DFT results

(10$\bar{1}$0) hexagonal IrGa$_{2}$ surface [P$\bar{6}$2m], slab thickness = 12.3 Å / LDA (remark: doubtful: it includes the strain energy of another functional's geometry) / surface energy σ 1.69 J/m2
Ta8Nb3 [C2/m], (100) surface, 7.7 Å film / r²SCAN / surface energy σ 2.84 J/m2